Computed values

compound; space group; case; functional; remark; result
epsilon-Cu3Sn; No. 63; (010)-oriented surface, terminated by Sn over Cu, 2 Cu, 2 Cu, Cu, Sn, Sn, Cu, 2 Cu, 2 Cu and Cu; r²SCAN; -; workfunction 4.55 eV
2H-tungsten(IV) sulfide; -; (V_S + V_S) complex; HSE; "v_S–v_S(-2) has its parts in two layers; another spin is within 0.1 eV"; net spin magnetic moment ms at defect charge -2 2 μB